Simulation summary

Al4ZrC4 (space group P-3m1); r²SCAN; net magnetic moment μ 0.00 Bohr magnetons per atom
Cr4K3F12 (space group Pmm2); r2SCAN+U; calculated density 3.36 g/cm³; energy relative to competing phases 27 meV/atom
KCsS3 (space group Cmc21), start: r²SCAN; GW (G0W0@r2SCAN); theoretical bandgap energy 3.49 eV
VLuO3 perovskite; r2SCAN fit to orders, Monte Carlo; TC (energy-mapping method) 97 K
PbAgO2Cl (space group Cmcm); HSE06; net magnetic moment μ 0.00 Bohr magnetons per atom
La3US4 (space group Cmmm); GGA-PBE; ΔEf -1.93 eV per atom
Ba2Li2OTe2 (space group I4/mmm); r2SCAN+rVV10; ΔEf -1.86 eV per atom
FeAg3Cl6 (space group R3); r2SCAN+rVV10; largest atom-resolved magnetic moment 3.91 Bohr magnetons; net magnetization 0.00 T; FM stabilisation energy against the most favourable competing order -19.2 meV per magnetic atom